Calculated properties

| crystal | system | method | remark | smallest bond length d(Sn–O) [angstrom] | maximum bond distance r_max(Sn–O) [angstrom] | Sn–O(ads) bond length [angstrom] |
|---|---|---|---|---|---|---|
| rutile SnO2(110) bearing terminal and bridging OH at 4.7 and 4.7 nm⁻² respectively | surface Sn atom (bonded to 5 O, and to O of the adsorbate; 1.9 Å below the adsorbate-free surface's top heavy atom) beside the adsorbed product of the step OH* + HCOOH → O2CH* + H2O, adsorbed at a surface density of 0.78 × 10¹⁴ per cm² | r²SCAN+rVV10 | the product may have lower forms | 2.05 | 2.08 | 2.08 |